DFT results

compound	symmetry	functional	ΔH<sub>f</sub> [eV per atom]
Rb2AgAsCl6	I4/m	r2SCAN+rVV10	-1.45
IrTe6Br3	R-3c	r2SCAN+D4	-0.32